With HSE06 on r²SCAN geometries, we obtain for an In atom (bonded to 5 O at 2.05 to 2.11 Å) in amorphous In-Ga-Zn oxide (In:Ga:Zn = 2:3:1) (defect-free, quenched sample 6) (remark: such values missed their lab check, which had only other elements; a learned potential made the glass) a nuclear quadrupole interaction constant C_Q(¹¹⁵In) of 212 MHz.
With HSE06 on r²SCAN geometries, we obtain for an In atom (bonded to 5 O at 2.09 to 2.21 Å) in In-Ga-Zn oxide (amorphous, 1:1:4 metal atomic ratio) (quenched structure 5, no defects) (remark: such values missed their lab check, which had only other elements; a learned potential made the glass) a nuclear quadrupole interaction constant C_Q(¹¹⁵In) of 267 MHz.
Calculations on an In atom (bonded to 6 O; 3.88 Å from the defect) at interstitial H (charge -1; as a hydroxyl; nearest metals In at 2.6 Å, In at 2.7 Å, In at 2.8 Å, In at 2.8 Å and In at 2.9 Å) in am-In₂O₃ with HSE06 on r²SCAN geometries (remark: such values missed their lab check, which had only other elements; a learned potential made the glass; metals trap two of the electrons, and in HSE06 such forms are almost never as stable as charge +1; includes a lasting rearrangement of the glass) yield a nuclear quadrupole interaction constant C_Q(¹¹⁵In) of 104 MHz.
With HSE06 on r²SCAN geometries, we obtain for an In atom (bonded to 5 O; 3.68 Å from the defect) at interstitial H (charge -1; as H on metal; nearest metals Ga at 1.7 Å, Ga at 1.9 Å, In at 3.3 Å, Ga at 3.4 Å and Ga at 3.4 Å) in amorphous indium-gallium oxide (1:2 In:Ga) (remark: such values missed their lab check, which had only other elements; a learned potential made the glass; usually not the lowest form at this charge) a nuclear quadrupole interaction constant C_Q(¹¹⁵In) of 260 MHz.
With HSE06 on r²SCAN geometries, we obtain for an In atom (bonded to 5 O at 2.09 to 2.21 Å) in amorphous indium-zinc oxide (1:1 In:Zn) (quenched structure 7, no defects) (remark: such values missed their lab check, which had only other elements; a learned potential made the glass) a nuclear quadrupole interaction constant C_Q(¹¹⁵In) of -207 MHz.
With HSE06 on r²SCAN geometries, we obtain for an In atom (bonded to 5 O; 2.41 Å from the defect) at interstitial H (charge -1; as a hydroxyl; nearest metals Ga at 2.4 Å, In at 2.4 Å, Ga at 2.5 Å, Zn at 2.6 Å and Ga at 2.7 Å) in amorphous In-Ga-Zn oxide (In:Ga:Zn = 1:4:1) (remark: such values missed their lab check, which had only other elements; a learned potential made the glass; metals trap two of the electrons, and in HSE06 such forms are almost never as stable as charge +1) a nuclear quadrupole interaction constant C_Q(¹¹⁵In) of 230 MHz.
With LAK on r²SCAN geometries, we obtain for an In atom (neighbours O at 2.03, 2.06, 2.09 and 2.10 Å; nearest metal Zn at 2.94 Å; 3.07 Å from the defect) at interstitial H (charge +1; as a hydroxyl; nearest metals In at 2.6 Å, In at 2.7 Å, In at 3.0 Å, In at 3.1 Å and In at 3.1 Å) in amorphous indium-zinc oxide (2:1 In:Zn) (remark: such values missed their lab check, which had only other elements; a learned potential made the glass; includes a lasting rearrangement of the glass) a nuclear quadrupole interaction constant C_Q(¹¹⁵In) of 218 MHz and an asymmetry parameter of the nuclear quadrupole interaction of 0.88.
Calculations on an In atom (bonded to 5 O; to 6 O without the defect; 2.10 Å from the defect) at an O vacancy (charge 0; the missing O was bonded to 3 In; nearest metals In at 1.6 Å, In at 1.9 Å, In at 2.1 Å, In at 3.6 Å and In at 3.6 Å) in amorphous indium-zinc oxide (5:1 In:Zn) with LAK on r²SCAN geometries (remark: such values missed their lab check, which had only other elements; a learned potential made the glass) yield a nuclear quadrupole interaction constant C_Q(¹¹⁵In) of -247 MHz.
With DFT-r2SCAN, we obtain for an In atom (bonded to 7 O; 3.49 Å from the defect) at an O vacancy with one H 2.2 Å away (charge -1; as H on metal; the missing O was bonded to 1 In and 2 Ga; the metals nearest to the vacant site are Ga at 1.0 Å, Ga at 1.8 Å, In at 2.7 Å, In at 3.0 Å and Zn at 3.4 Å) in In-Ga-Zn oxide (amorphous, 2:1:1 metal atomic ratio) (remark: such values missed their lab check, which had only other elements; a learned potential made the glass; metals trap two of the electrons, and in HSE06 such forms are almost never as stable as charge +1; the sign means little, as η is near 1) a nuclear quadrupole interaction constant C_Q(¹¹⁵In) of -220 MHz and an asymmetry parameter of the nuclear quadrupole interaction of 0.91.
Calculations on an In atom (bonded to 6 O at 2.14 to 2.30 Å) in amorphous indium-zinc oxide (1:3 In:Zn) (quenched structure 7, no defects) with DFT-r2SCAN (remark: such values missed their lab check, which had only other elements; a learned potential made the glass) yield a nuclear quadrupole interaction constant C_Q(¹¹⁵In) of -171 MHz and an asymmetry parameter of the nuclear quadrupole interaction of 0.32.
With DFT-r2SCAN, we obtain for an In atom (bonded to 5 O at 2.02 to 2.35 Å) in In-Ga-Zn oxide (amorphous, 1:2:1 metal atomic ratio) (quenched structure 6, no defects) (remark: such values missed their lab check, which had only other elements; a learned potential made the glass) a nuclear quadrupole interaction constant C_Q(¹¹⁵In) of 173 MHz and an asymmetry parameter of the nuclear quadrupole interaction of 0.53.
With DFT-r2SCAN, we obtain for an In atom (bonded to 5 O at 2.04 to 2.21 Å) in In-Ga-Zn oxide (amorphous, 3:1:1 metal atomic ratio) (quenched structure 8, no defects) (remark: such values missed their lab check, which had only other elements; a learned potential made the glass) a nuclear quadrupole interaction constant C_Q(¹¹⁵In) of 88 MHz and an asymmetry parameter of the nuclear quadrupole interaction of 0.80.